First-principles data

We ran optB86b-vdW on CsBaSrO6I [R3, #146] (remark: doubtful: it includes the strain energy of another functional's geometry) and found that its energy relative to the composition-weighted average of CsSr2O6I and CsBa2O6I in their R3 forms is -0.331 meV per atom.